MACE-MPA-0 (machine-learned potential) run on tetragonal SnLaO (P4/nmm) finished: volume per atom = 23.1 Å3/atom
r²SCAN+D3(BJ) run on rhombohedral disilicon hexaiodide (R-3) finished: elastic tensor component C13 = 2.36 GPa, elastic tensor component C33 = 16.23 GPa, elastic tensor component C44 = 3.26 GPa, Poisson's ratio (Hill) = 0.228
hybrid DFT (HSE06) run on tetragonal AgY5Se8 (I-4), +3.38% [001]/[100] shear strain finished: calculated E_gap = 2.32 eV
DFT-PBEsol run on trigonal MoRbTeO6 (P-31m) finished: volume per atom = 16.9 Å3/atom